Within r²SCAN, Cu3HfSe4 (P-43m) is found to have a reflectance (λ = 450 nm) of 23 %, a reflectance (λ = 550 nm) of 16 %, a reflectance (λ = 633 nm) of 16 % and a reflectance (λ = 650 nm) of 16 %.
Within r²SCAN, Y2Pd4Al5 (Fmmm) is found to have a reflectance (λ = 450 nm) of 40 %, a reflectance (λ = 550 nm) of 54 %, a reflectance (λ = 633 nm) of 57 % and a reflectance (λ = 650 nm) of 58 %.
Sr2Au4Ga3Sn (P-4m2) was studied in r²SCAN, where its reflectance (λ = 450 nm) equals 63 %, its reflectance (λ = 550 nm) equals 68 %, its reflectance (λ = 633 nm) equals 68 % and its reflectance (λ = 650 nm) equals 68 %.
Zr4N (Cmce) was studied in r²SCAN, where its reflectance (λ = 450 nm) equals 51 %, its reflectance (λ = 550 nm) equals 54 %, its reflectance (λ = 633 nm) equals 54 % and its reflectance (λ = 650 nm) equals 54 %.
Within r²SCAN, HfTaV4 (F-43m) is found to have a reflectance (λ = 450 nm) of 63 %, a reflectance (λ = 550 nm) of 65 %, a reflectance (λ = 633 nm) of 61 % and a reflectance (λ = 650 nm) of 60 %.
inverse Heusler Fe2MnGa was studied in r²SCAN, where its reflectance (λ = 450 nm) equals 49 %, its reflectance (λ = 550 nm) equals 52 %, its reflectance (λ = 633 nm) equals 48 % and its reflectance (λ = 650 nm) equals 48 %.
Within r²SCAN+rVV10, Y6InTe5 (C2/m) is found to have a reflectance (λ = 450 nm) of 26 %, a reflectance (λ = 550 nm) of 36 %, a reflectance (λ = 633 nm) of 37 % and a reflectance (λ = 650 nm) of 37 %.
Within r²SCAN, V4WFe5 (P4/mmm) is found to have a reflectance (λ = 450 nm) of 51 %, a reflectance (λ = 550 nm) of 47 %, a reflectance (λ = 633 nm) of 51 % and a reflectance (λ = 650 nm) of 53 %.